First-principles data

L21 Fe₂TaAl was studied in r2SCAN, where its E_f equals -0.29 eV/atom.
Within r2SCAN+rVV10, monoclinic La₂PtSe₄ (P2₁/c, monoclinic) is found to have an E_f of -1.77 eV/atom.